Q: What does r2SCAN+rVV10 give for a surface Si atom (bonded to 3 Si, and to O of the adsorbate; 1.5 Å below the adsorbate-free surface's top heavy atom) beside reacted acetone (turned into C3H7O (with H from the slab, on Si)) on OH/H-terminated Si(100)-(2×1) (one of each per dimer, all OH on the same side of the dimer row) (areal coverage of 0.85 per square nanometer) (remark: other products may be lower)?
A: The d_min(Si–Si) is 2.37 Å, the largest bonded Si–Si distance is 2.41 Å and the substrate–adsorbate bond distance d(Si–O) is 1.65 Å.